crystal, symmetry, case, theory, remark, workfunction [eV]
Cu₃Ga₂Pd₄, -, "thin (101̄0)-oriented layer, roughly 7 angstroms thick, using the ordered phase's crystallographic axes", DFT-PBEsol, -, 4.7
(101̄0)-oriented hexagonal dimagnesium germanide surface, "P6̄2m, no. 189", film thickness 18.5 Å, HSE12, doubtful, 3.6